First-principles data

amorphous SiO2 with 4.1 OH per nm², C atom (in a molecule with no bond to the surface; bonded to 2 C and S) of intact adsorbed PhSH, coverage 0.69 per nm² | r²SCAN on r²SCAN+rVV10 geometries (remark: one small patch, and a learned potential made the glass; the surface is metastable, as it has a lower form) | ground-state QTAIM charge of C: -0.26 e | final-state Bader charge of C, including the core-hole charge: -1.25 e | Bader electron gain ΔN of the adsorbate in response to core ionization (overestimates the transferred charge): 0.07